Formula & System & Functional & Remark & Reactive adsorption energy from the gas (negative if exothermic) [eV] \\
\hline
HfCp(NMe2)3 adsorbed on α-quartz SiO2(0001) with 9.7 geminal silanols per nm² & coverage 0.70 per nm², reacted: HfC11H25N3 (with H2 from the surface, on O) & ωB97M-V//r2SCAN+rVV10 & the same calculation in r2SCAN+rVV10 missed its lab check; other products may be lower & -2.26 \\
RuO4 adsorbed on Mo(110), with half a layer of O in threefold hollows (2×1) & coverage 0.89 per nm², reacted: split into RuO3 (on Mo) and O (on Mo), 1 Ru-O bond opened & rev-vdW-DF2 & not checked against measurements; other products may be lower & -6.13 \\
atomic F on GaN(0001) with NH2 on 75% and NH3 on 25% of the top Ga atoms & coverage 0.95 per nm², reacted: HF (with H from the surface, unbound) & r2SCAN+rVV10 & not checked against measurements; the slab has an unscreened polarization field; other products may be lower & -2.15 \\
SiMe3Cl adsorbed on bare Ti(0001) & coverage 0.84 per nm², reacted: split into SiC3H7 (on Ti), 2 × H (on Ti) and Cl (on Ti), 1 Si-Cl and 2 C-H bonds opened & vdW-DF2 & the same calculation in r2SCAN+rVV10 missed its lab check; other products may be lower & -4.34 \\
AlMeCl2 adsorbed on bare RuAl(110) & coverage 1.00 per nm², reacted: split into AlCH3Cl (on Ru) and Cl (on Al and Ru), 1 Al-Cl bond opened & rev-vdW-DF2 & the same calculation in r2SCAN+rVV10 missed its lab check; counts from the monomer, though the vapour can be largely dimers; other products may be lower & -2.31 \\
CF2 adsorbed on hydroxylated wurtzite ZnO(10-10), with 3.0 terminal OH, 3.0 bridging OH and 3.0 H2O per nm² & coverage 0.75 per nm², reacted: CHF2 (with H from the surface, on O) & r2SCAN+rVV10 & not checked against measurements; other products may be lower & -3.19 \\
ClF3 on bare TiO2 anatase (101) & coverage 0.86 per nm², reacted: split into F2Cl (on O) and F (on Ti), 1 Cl-F bond opened & ωB97M-V//r2SCAN+rVV10 & not checked against measurements; other products may be lower & -1.24 \\
TaCl5 on θ = 0.25 ML O (fcc hollows, 2×2) on Ir(111) & coverage 0.98 per nm², reacted: split into TaCl4 (on Ir and O) and Cl (on Ir), 1 Ta-Cl bond opened & r2SCAN+rVV10 & not checked against measurements; other products may be lower & -3.54 \\
InMe3 adsorbed on fluorinated monoclinic HfO2(-111), with 18.3 F per nm² & coverage 0.76 per nm², reacted: split into InC2H6 (on F) and CH3 (on Hf), 1 In-C bond opened & r2SCAN+rVV10 & not checked against measurements; the surface is metastable, as it has a lower form; other products may be lower & -1.41 \\
TaF5 adsorbed on the clean W(110) surface & coverage 0.88 per nm², reacted: split into TaF4 (on W) and F (on W), 1 Ta-F bond opened & rev-vdW-DF2 & the same calculation in r2SCAN+rVV10 missed its lab check; counts from the monomer, though the vapour can be largely dimers; other products may be lower & -2.29 \\
RuO4 on Si(111) terminated by one H atom per surface Si atom & coverage 0.87 per nm², reacted: split into Ru (on Si), 2 × OH (with H from the surface, on Si) and 2 × O (on Si), 4 Ru-O bonds opened & RPBE-D3//r2SCAN+rVV10 & not checked against measurements; other products may be lower & -3.27 \\
XeF2 on β-Si3N4(0001) with 6.0 F and 6.0 NH per nm² & coverage 0.67 per nm², reacted: split into Xe (unbound) and 2 × F (on Si), 2 Xe-F bonds opened & HSE06-D3//r2SCAN+rVV10 & not checked against measurements; other products may be lower & -0.43 \\
HCOOH adsorbed on bare α-Al2O3(0001) & coverage 0.73 per nm², reacted: split into CHO2 (on Al) and H (on O), 1 O-H bond opened & r2SCAN+rVV10 & other products may be lower & -2.42 \\
MoO2Cl2 on the clean bixbyite Y2O3(111) surface & coverage 0.52 per nm², reacted: split into MoO2Cl (on O and Y) and Cl (on Y), 1 Mo-Cl bond opened & ωB97M-V//r2SCAN+rVV10 & not checked against measurements; other products may be lower & -4.42 \\
O2 on the fully Si–H terminated 4H-SiC(0001) surface & coverage 1.02 per nm², reacted: split into 2 × OH (with H from the surface, on Si), 1 O-O bond opened & ωB97M-V//r2SCAN+rVV10 & not checked against measurements; other products may be lower & -7.33 \\
acetic acid adsorbed on hydroxylated bixbyite In2O3(111), with 3.4 bridging OH per nm² & coverage 0.56 per nm², reacted: split into C2H3O2 (on In) and H (on O), 1 O-H bond opened & ωB97M-V//r2SCAN+rVV10 & not checked against measurements; other products may be lower & -1.97 \\